Crystal; Symmetry; Case; Functional; Remark; Result
WC-type molybdenum mononitride; P-6m2; Mg(Mo) defect, 1 in 27; DFT (LDA); -; mean density of states in a window of roughly ±0.4 eV centred on EF 0.522 states/eV per atom
ordered NbS₀.₅Se₁.₅; P-6m2; neutral S(Se) defect (site 3 of 3), 36-atom cell; HSEsol; -; mean density of states in a window of roughly ±0.4 eV centred on EF 0.617 states/eV per atom
molybdenum phosphide; P3m1; Re(Mo) defect, 1 in 18; HISS; -; mean density of states in a window of roughly ±0.4 eV centred on EF 0.280 states/eV per atom
Sn₂Ge₉Si; Cm; Sb(Sn) defect (next to 4 Ge), 1 in 4; DFT (PBEsol); doubtful: it relaxed to a cell whose proportions differ from the given one's by over 8%; mean density of states in a window of roughly ±0.4 eV centred on EF 0.198 states/eV per atom
Ni₃Cu₃S₈; R-3m; Au(Cu) defect (6-fold site), 1 in 6; optPBE-vdW; -; mean density of states in a window of roughly ±0.4 eV centred on EF 0.646 states/eV per atom
LaCoAl; P21/c; -; hybrid DFT (HSE06); -; mean density of states in a window of roughly ±0.4 eV centred on EF 0.457 states/eV per atom
alpha-titanium aluminum carbide 312; -; -; hybrid DFT (HSE06); -; mean density of states in a window of roughly ±0.4 eV centred on EF 0.232 states/eV per atom
K₂TaRuO₆; Fm-3m; -; DFT (r2SCAN); not the ground state; "mean density of states in a window of roughly ±0.4 eV centred on EF 0.180 states/eV per atom; spin polarization near EF 43.57 %; max. atomic spin moment ms 1.822 Bohr magnetons"
W2TiMoTe8; Pmm2; In substituting for Ti, 1 in 4; r2SCAN+rVV10; -; mean density of states in a window of roughly ±0.4 eV centred on EF 0.378 states/eV per atom
Ti₃Co₂Pd₂As₄; Pm; neutral V(As) defect (next to 3 Co, 1 Pd and 4 Ti), 33-atom cell; hybrid DFT (HSE06); -; "mean density of states in a window of roughly ±0.4 eV centred on EF 0.237 states/eV per atom; spin polarization near EF -28.23 %; total magnetization of the cell 5.101 Bohr magnetons; max. atomic spin moment ms 1.832 Bohr magnetons"
ZrTaMo₂S₈; P-6m2; neutral Mo(S) defect (site 2 of 4), 36-atom cell; r2SCAN+rVV10; -; mean density of states in a window of roughly ±0.4 eV centred on EF 0.407 states/eV per atom
Co2Al3Si; Fd-3m; Pd substituting for Co, 1 in 8; BEEF-vdW; -; mean density of states in a window of roughly ±0.4 eV centred on EF 0.395 states/eV per atom